Calculated properties

1. Cd₂CuTlAs₂Se₆ [I4̄2m, no. 121], temperature: 300: Boltzmann equation in PET-MAD, on a structure that the potential relaxed and DFT didn't average κ_L at 300 K (MLIP, BTE) 0.32 W/m-K, MLIP-BTE lattice thermal conductivity κ_L in the best-conducting direction at 300 K 0.32 W/m-K, smallest eigenvalue of κ_lat (ML potential, phonon BTE, T = 300 K) 0.32 W/m-K, max-to-min anisotropy ratio of the phonon thermal conductivity at 300 K from BTE calculations with a machine-learned force field 1.02, orientation-averaged phonon thermal conductivity at 300 K excluding phonon-isotope scattering (BTE with MLIP force constants) 0.32 W/m-K, mode-averaged relative phonon linewidth ⟨Γ/ω⟩ (MLFF + BTE, 300 K) 4.69 %
2. ZrNi₃Y₄O₁₄ [R3̄m, no. 166], temperature: 300, grain: 50: Boltzmann equation in PET-MAD, on a structure that the potential relaxed and DFT didn't average κ_L at 300 K (MLIP, BTE) 3.67 W/m-K, MLIP-BTE lattice thermal conductivity κ_L in the best-conducting direction at 300 K 3.89 W/m-K, smallest eigenvalue of κ_lat (ML potential, phonon BTE, T = 300 K) 3.56 W/m-K, max-to-min anisotropy ratio of the phonon thermal conductivity at 300 K from BTE calculations with a machine-learned force field 1.09, orientation-averaged phonon thermal conductivity at 300 K excluding phonon-isotope scattering (BTE with MLIP force constants) 3.68 W/m-K, mode-averaged relative phonon linewidth ⟨Γ/ω⟩ (MLFF + BTE, 300 K) 3.46 %
3. GaYBa₂O₅ [P2₁/c, no. 14], temperature: 300: Boltzmann equation in PET-MAD, on a structure that the potential relaxed and DFT didn't average κ_L at 300 K (MLIP, BTE) 1.82 W/m-K, orientation-averaged phonon thermal conductivity at 300 K excluding phonon-isotope scattering (BTE with MLIP force constants) 1.82 W/m-K, mode-averaged relative phonon linewidth ⟨Γ/ω⟩ (MLFF + BTE, 300 K) 3.50 %, wave-like tunneling fraction of κ_L at 300 K from the Boltzmann transport equation with a machine learning potential 25.56 %, relative contribution of four-phonon processes to the scattering of heat-carrying modes at 300 K, from the Boltzmann transport equation with a machine-learned potential 8.5 %, thermal-conductivity-weighted median phonon mean free path at 300 K from the BTE with a machine-learning interatomic potential 23.2 nm
4. BaFe2Ir2Sb12 [C2/m], temperature: 300, grain: 50: Boltzmann equation in PET-MAD, on a structure that the potential relaxed and DFT didn't average κ_L at 300 K (MLIP, BTE) 9.62 W/m-K, MLIP-BTE lattice thermal conductivity κ_L in the best-conducting direction at 300 K 9.76 W/m-K, smallest eigenvalue of κ_lat (ML potential, phonon BTE, T = 300 K) 9.51 W/m-K, max-to-min anisotropy ratio of the phonon thermal conductivity at 300 K from BTE calculations with a machine-learned force field 1.03, orientation-averaged phonon thermal conductivity at 300 K excluding phonon-isotope scattering (BTE with MLIP force constants) 9.68 W/m-K, mode-averaged relative phonon linewidth ⟨Γ/ω⟩ (MLFF + BTE, 300 K) 0.52 %